Simulation summary

Q: What does GGA-PBE give for Cs<sub>3</sub>Bi (caesium bismuthide) (P2<sub>1</sub>3)?
A: The net moment is 0.00 μB/atom.

Q: What does r²SCAN+U give for Y<sub>2</sub>MnTiO<sub>6</sub> (P2<sub>1</sub>/c)?
A: The largest atomic moment is 4.17 μB, the magnetisation is 0.00 T and the lead of parallel spins over the best other order is -3 meV per magnetic atom.